## VMo3B4 (P-1)
GGA-PBEsol results
bulk modulus: 318 GPa

## trigonal KTlZn2P2 (No. 164), cell parameters taken from RbTlZn2P2
r²SCAN results
bulk modulus: 39 GPa